According to AM05, AlO9ScY4 (space group P2_1/c) (remark: doubtful: it includes the strain energy of another functional's geometry) has an energy relative to the composition-weighted average of Y4Al2O9 and Y4Sc2O9 in their P21/c forms of 16.91 meV atom⁻¹.